Calculations on a (1 1 0)-oriented surface of MoPt4 (I4/mmm) (5.8 Å thick film) with r2SCAN+SOC yield a DOS within ~0.2 eV of EF of 1.170 states/eV per atom. With PBEsol, we obtain for Re substituting for Zr (4-fold site) in Zr3GeO8 (I-42m) (8.33% Re) a total magnetization of the cell of 1 μB. With DD-RSH-CAM, we obtain for Li4SiGeS6 (Cm) a calculated VBM–CBM gap of 3.11 eV. Calculations on a (1 1 0)-oriented surface of NbPdZn2 (P4/mmm) (6.1 Å thick film) with PBEsol+DMFT yield a largest paramagnetic-state d-shell local moment at long times of 0.387 μB, a maximum instantaneous local moment of a d shell of 1.880 μB and a quasiparticle mass enhancement factor m*/mb of 1.175. Calculations on the Fe_Ni defect (site 4 of 4) in Ni9Sn2Sb (P4/mmm) (site fraction 1/36) with r2SCAN+rVV10 (remark: doubtful: it includes the strain energy of another functional's geometry) yield a substitutional energy of 0.66 eV. Calculations on the V_Sb× defect (site 2 of 2) in In3GaSb4 (C2) (24 atoms per supercell) with vdW-DF-C09 yield a DOS within ~0.4 eV of EF of 0.428 states/eV per atom. With HSE06, we obtain for Y8C3NSe4 (R-3m) a DOS within ~0.4 eV of EF of 0.146 states/eV per atom. Calculations on Si substituting for As in H6AsNO4 (I-42d) (1 in 4) with r2SCAN (remark: doubtful: the cell's symmetry or starting geometry may have kept it from a lower structure) yield a substitutional energy of -2.70 eV. With PBEsol, we obtain for the Ru_Fe defect in MnFe2Co2Ni7 (P4/mmm) (site fraction 1/8) a unit cell dimension a of 3.479 Å, a lattice constant c of 10.63 Å, a ⟨d⟩ from the doped site to its 12 NNs of 2.491 Å and a relative change in volume per atom of 0.561 %. Calculations on the (110) surface of Ta3Ru2Al (P4/mmm) (8.4 Å film) with HSE12s+SOC (remark: doubtful: it includes the strain energy of another functional's geometry) yield a surface energy γ of 2.38 J/m². Calculations on the Ru_Hf defect in cotunnite HfO2 (site fraction 1/8) with LDA yield a total magnetization of the cell of 2 μB and a maximum local spin moment of 1.428 μB. Calculations on the Te_As defect (next to 2 Ga and 2 In) in In2GaAlAs4 (P-4m2) (site fraction 1/16) with v2-sregTM yield a calculated largest spacing between adjacent energy levels near the Fermi level of 0.550 eV and a calculated occupied-unoccupied gap of 0.000 eV.